DFT results

compound; space group; system; method; remark; surface energy γ [J/m2]
Ag6Au3Cd2; P-1; (-112) surface; r²SCAN; -; 0.86
Ba24CrSi7O40; I-4m2; (110) surface; r²SCAN; -; 0.79
γ-Mg₁₇Al₁₂ (1 0 0); -; -; r²SCAN; -; 0.79
Ti3TaN2; Cmcm; (011) surface; r²SCAN; -; 2.51
ZnGaAlS₄ (1 0 0); #82; -; r²SCAN; -; 0.69
ErLu₂Fe₉ (022̄1); #166; -; r²SCAN; -; 1.88
Co₂ZnSi (1 1 0); #123; no spin; GGA-PBEsol; -; 2.19
Pd₈Ag (3 0 1); #139; -; r²SCAN; -; 1.46
LiSb₃O₄I₂ (1 0 2); #38; -; r²SCAN+rVV10; -; 0.45
Sc₈As₄Se₃ (0 1 0); #12; -; r²SCAN+rVV10; -; 0.83
Ag8In3; P21/m; (010) surface; r²SCAN; -; 0.76
MoZn₇ (1 1 0); #225; -; r²SCAN; -; 1.36
CoMn2O4; I41/amd; (001) surface; r²SCAN+U+rVV10; may be polar; 1.44
B2 ScSb (2 1 1); -; -; r²SCAN+rVV10; perhaps lowered by a distortion; 0.52
Pd₂PtCd (1 1 0); #65; -; r²SCAN; -; 1.34
Ag₂MgSiS₄ (1 0 1); #7; -; r²SCAN; -; 0.47
MgAlON (011̄8); #160; -; r²SCAN+rVV10; -; 2.13
MoGa₂ (0 0 1); #70; -; r²SCAN; -; 1.58
NaTa₃N₅ (1 1 0); #63; -; r²SCAN; -; 1.18
Pd₃Cu₂ (0 0 1); #123; -; r²SCAN; -; 1.70
K3GeTe3; C2/c; (010) surface; r²SCAN+rVV10; -; 0.29
SnXe7I8F56; C2/m; (22-1) surface; r²SCAN+rVV10; -; 0.10
Hf3V3N; Fd-3m; (111) surface; r²SCAN+rVV10; -; 2.36
PbY16Zn7S32; P-43m; (100) surface; r²SCAN; may be polar; 0.75